Simulation summary

* Ru-rich (1 1 1) antiphase boundary with displacement vector 1/2[1 -1 1] in CsCl-type RuAl: r²SCAN radius of the largest interstitial hole, to the nearest nucleus 1.72 Å
* Σ9 [1-10] ATGB with (552) and (-1-12) boundary planes in Rh (fcc): r²SCAN radius of the largest interstitial hole, to the nearest nucleus 2.09 Å